{"compound": "NbSeS", "space_group": "No. 160", "system": "1/1 SL", "method": "r²SCAN+D3(BJ)", "density [g/cm3]": 5.379, "mean nearest-neighbour distance [Å]": 2.514, "lattice parameter a [Å]": 3.422, "unit cell dimension c [Å]": 18.62, "average bond length from S to its 3 closest atoms [Å]": 2.472, "average bond length from Se to its 3 closest atoms [Å]": 2.598}
{"compound": "Cu3Au-type Pt₃Ti", "method": "DFT-r2SCAN", "density [g/cm3]": 17.44, "mean nearest-neighbour distance [Å]": 2.772, "lattice parameter a [Å]": 3.921, "average bond length from Pt to its 12 closest atoms [Å]": 2.772, "lab value": "a = 3.89 Å (L1_2)"}
{"compound": "V₂FeRu intermetallic", "space_group": "No. 47", "system": "3/3 SL", "method": "DFT-PBEsol", "density [g/cm3]": 8.700, "mean nearest-neighbour distance [Å]": 2.460, "lattice parameter a [Å]": 2.926, "lattice constant b [Å]": 4.132, "unit cell dimension c [Å]": 12.26, "average bond length from Ru to its 8 closest atoms [Å]": 2.563}
{"compound": "Zr₂Hf₂CN₂", "space_group": "No. 119", "system": "1/1 SL", "method": "DFT-r2SCAN", "density [g/cm3]": 9.927, "mean nearest-neighbour distance [Å]": 2.251, "lattice parameter a [Å]": 4.600, "unit cell dimension c [Å]": 9.163, "average bond length from Hf to its 4 closest atoms [Å]": 2.295, "average bond length from Zr to its 4 closest atoms [Å]": 2.276}